Formula & Space group & System & Method & Remark & Result \\
\hline
F interstitial in low-density amorphous InGaZnO4 (4.75 g/cm³) & - & site where it relaxes to a fluoride ion in charge state -1, d(F–Zn) = 2.19, 2.37 Å, d(F–In) = 2.22 Å, EF = E_CBM, μ_F = ½E(F2) & r2SCAN meta-GGA & a learned potential made the glass; not checked against measurements; one site in one model & E_form, charge state -1 -3.35 eV \\
Mg substituting for one Mo atom 0.7 Å beneath the stepped Mo(321) surface & - & - & BEEF-vdW on rescaled rev-vdW-DF2 geometries & the same calculation in rev-vdW-DF2 missed its lab check on pure metals & energy to replace one molybdenum atom with magnesium using the elemental solids as reservoirs -0.37 eV; E_segr from a like site at 4.0 Å depth to this site (negative if exothermic) -1.15 eV \\
La-doped wurtzite Al0.75Sc0.25N with La on 16.7% of cation sites & - & zero external stress, random alloy modelled by one Al28Sc12La8N48 SQS & DFT (PBEsol) & - & longitudinal wave velocity along the c axis at constant electric displacement 7.34 km/s \\
monoclinic HfO2 & - & point defect Co_i, charge +3, spin 1, about Ci symmetry, nucleus: Co with 4 O at 1.82 to 1.84 Å and 2 Hf at 2.59 Å, part of the defect and with the most spin & r2SCAN on HSE06 geometries & - & atomic spin population (Voronoi partitioning) 1.761 electrons \\
Pd_W defect in a free-standing 2H-WS2 monolayer & - & - & rev-vdW-DF2 & not checked against measurements & E_f (q = 0, fcc Pd and bcc W references) 4.78 eV \\
m-ZrO2 (space group P21/c) with uncompensated oxygen vacancies at 4.69% of oxygen sites & - & unstrained Zr32O61 supercell & HSE06 on r2SCAN+rVV10 geometries & not checked against measurements & calculated Eg (counting any defect levels) 1.43 eV \\
ferroelectric Pca21-phase Hf0.5Zr0.5O2 with uncompensated V_O (6.25% of O sites) & - & σ = 0, Hf16Zr16O60 SQS (one configuration), monodomain, direction 1 = longest axis, direction 3 = +P defined from the fluorite structure & r2SCAN+rVV10 & not checked against measurements & piezoelectric tensor component e33 -2.21 C m⁻²; piezoelectric tensor component e31 -1.30 C m⁻²; piezoelectric tensor component e32 -1.55 C m⁻²; piezoelectric tensor component e15 -0.19 C m⁻²; piezoelectric tensor component e24 0.66 C m⁻² \\
reaction GaCl(NH2)2(g) + e⁻ → GaCl(NH2)⁺(g) + NH2(g) + 2e⁻ & - & - & B2GP-PLYP-D3(BJ)//ωB97X-D3(BJ) & not checked against measurements & thermochemical threshold at 0 K 11.18 eV \\
amorphous Ta2O5 with 4.7 OH/nm² & - & reaction O-H* + MoOF4 → O-MoF4(OH)*, in-plane cell area 1.27 nm² & rev-vdW-DF2//r2SCAN+rVV10 & r2SCAN+rVV10 missed its lab check on barriers; a lower path may exist; a proton moves first, over the path's highest saddle; one patch of a glass that a learned potential made; the slab has a lower form & transition-state energy of a proton's move on adsorption (relative to the separated reactants) -0.95 eV \\
amorphous In-Zn oxide (In:Zn = 1:5) & - & Zn atom (neighbours O at 1.92, 1.98 and 2.00 Å; H at 1.71 Å; nearest metal Zn at 2.85 Å; 1.71 Å from the defect) at an O vacancy holding one H (charge +1; as H on metal; the missing O was bonded to 4 Zn; nearest metals Zn at 1.8 Å, Zn at 1.8 Å, Zn at 2.4 Å, Zn at 2.9 Å and Zn at 3.1 Å) & r2SCAN meta-GGA & such values missed their lab check; a learned potential made the glass & QCC C_Q for Zn-67 -10.6 MHz; electric-field-gradient (EFG) asymmetry η 0.72 \\
Ga5Pd13 & C2/m & relaxed using the r2SCAN functional, b the shortest axis and a the longest & r2SCAN + spin-orbit coupling + Boltzmann transport with a constant mean free path & the same calculation in r2SCAN missed its lab check & apparent carrier concentration from the magnitude of the mean Hall coefficient at 295 K 2.68 ×10²² cm⁻³; carrier Hall mobility normalised to a mean free path of 1 nm at 295 K 1.06 cm² V⁻¹ s⁻¹ \\
hydroxylated α-quartz SiO2(0001) (9.7 geminal OH/nm²) & - & surface Si atom (bonded to 3 O, and to O of the adsorbate; 0.6 Å below the adsorbate-free surface's top heavy atom) beside adsorbed atomic O, at a coverage of 0.70/nm² & r2SCAN+rVV10 & at best metastable, as a reacted form is lower; a bond of the surface opens & shortest Si–O bond length 1.61 Å; largest bond length d(Si–O) 1.63 Å; surface–adsorbate Si–O bond length 1.67 Å \\
beta-Ga2O3 & - & point defect H_O, threefold-coordinated O site with two tetrahedral Ga neighbors, +1 charge state, free-carrier scattering neglected, defect concentration 1×10²⁰ cm⁻³, directionally averaged & r2SCAN + T-matrix and Boltzmann transport & this method missed its lab check on dopants that give free carriers; the defect's scattering is probably a little low; probably a little high, from the phonon mesh & decrease in the lattice contribution to the thermal conductivity at 300 K 9.5 %; increase in inverse thermal conductivity at 300 K 5.6 m K/kW \\
bare Ge(100), with buckled dimers (p(2×2)) & - & BCl3 adsorbed, 1.28 nm² cell & transition-state theory on HSE06-D3(BJ)//r2SCAN+rVV10 & not checked against measurements; the adsorbed molecule has a nearly broken bond & activation energy of non-dissociative desorption at 250 °C (Arrhenius) 0.98 eV; log10 k_des (k_des in s⁻¹) for desorption of the intact molecule at 150 °C 4.2; log10 k_des (k_des in s⁻¹) for desorption of the intact molecule at 250 °C 6.4; log10 k_des (k_des in s⁻¹) for desorption of the intact molecule at 350 °C 7.9; log10 k_des (k_des in s⁻¹) for desorption of the intact molecule at 450 °C 9.0 \\
aqueous cleavage of the Si-O bond of Si(OH)3-OPO(OH)2 (a cluster model of phosphosilicate glass) by HF with H3O⁺ & - & extra explicit H2O: 3, etchant: 1 mol/L, preassociated, mechanism: associative & ωB97M-V/SMD//B3LYP-D4 & this method missed its lab check & electronic energy of the product complex relative to the isolated reactants -102.0 kJ/mol \\
Ga incorporated at one Si lattice site in the surface plane of CoSi(100) with mixed Co–Si termination & - & - & rev-vdW-DF2 & - & height of the gallium atom over the uppermost atoms of the pristine surface 0.21 Å; displacement Δr of Ga from its nominal lattice site 0.21 Å; minimum Ga–Co interatomic distance 2.42 Å; minimum Ga–Si interatomic distance 2.70 Å; q_Bader(Ga) 0.25 e; max. host atom displacement 0.08 Å \\